Computed values

Crystal  Space group  Functional  Result
Mo1 O9 Te2  No. 65  PET-OMAD-S (machine-learned potential)  highest phonon frequency at q = 0 for the cell used in the calculation 844.0 cm⁻¹
Cl4 Li1 Na3  No. 221  PET-MAD-S 1.6+D3(BJ) (machine-learned potential)  highest phonon frequency at q = 0 for the cell used in the calculation 232.6 cm⁻¹
BaPbTi2O6  Imm2  PBE  highest phonon frequency at q = 0 for the cell used in the calculation 767.3 cm⁻¹
Ge1 Mg1 O6 Ti2  No. 146  PBE  highest phonon frequency at q = 0 for the cell used in the calculation 675.6 cm⁻¹; Poisson's ratio (Hill) 0.376; aggregate compressional wave velocity VP 6.769 km s⁻¹; transverse acoustic velocity vT in polycrystalline form 3.015 km s⁻¹; Debye temperature from elastic constants 451.7 K
Hf2 La1 Na1 O6  No. 44  SevenNet-0 (machine-learned potential)  highest phonon frequency at q = 0 for the cell used in the calculation 776.5 cm⁻¹
Cd3 Nb2 P1 Sb3  No. 160  PET-OMAD-S (machine-learned potential)  highest phonon frequency at q = 0 for the cell used in the calculation 427.0 cm⁻¹
Br3 Cl3 Cs2 Sn1  No. 42  LDA  highest phonon frequency at q = 0 for the cell used in the calculation 281.5 cm⁻¹; energy of mixing ΔE_mix (reference states: Cs₂SnCl₆ and Cs₂SnBr₆, both in space group Fm-3m) 6.439 meV atom⁻¹
Pb2 Sn1 Sr1  No. 123  PBE  highest phonon frequency at q = 0 for the cell used in the calculation 124.8 cm⁻¹
Al1 Ga1 O3  No. 161  PBEsol  highest phonon frequency at q = 0 for the cell used in the calculation 702.4 cm⁻¹
Nb1 V1  No. 221  PET-OMat-S (machine-learned potential)  highest phonon frequency at q = 0 for the cell used in the calculation 233.4 cm⁻¹
Cd4 S3 Se1  No. 215  PET-OMat-S (machine-learned potential)  highest phonon frequency at q = 0 for the cell used in the calculation 261.4 cm⁻¹; energy of mixing ΔE_mix (reference states: CdS and CdSe, both in space group F-43m) 4.451 meV atom⁻¹
Pb4 Se1 Te3  No. 221  GFN1-xTB (tight binding)  highest phonon frequency at q = 0 for the cell used in the calculation 107.3 cm⁻¹
Al1 B1 P4 Sc2  No. 8  PBEsol  highest phonon frequency at q = 0 for the cell used in the calculation 561.6 cm⁻¹
Ge1 O8 Sn1 Ti2  No. 160  MACE-MPA-0 (machine-learned potential)  highest phonon frequency at q = 0 for the cell used in the calculation 956.7 cm⁻¹
Hf1 O1 S7 Ti3  No. 38  SevenNet-l3i5 (machine-learned potential)  highest phonon frequency at q = 0 for the cell used in the calculation 466.3 cm⁻¹
Ge1 S1 Sn1 Te1  No. 8  PBEsol  highest phonon frequency at q = 0 for the cell used in the calculation 194.1 cm⁻¹